Computed values

We ran r2SCAN on a Zn atom (bonded to 5 O at 1.99 to 2.23 Å) in amorphous Ga-Zn oxide (Ga:Zn = 1:2) (defect-free, quenched sample 4) (remark: such values missed their lab check; a learned potential made the glass) and found that its electric quadrupole interaction constant C_Q(⁶⁷Zn) is 16.2 MHz and its asymmetry parameter η of the electric field gradient tensor is 0.34.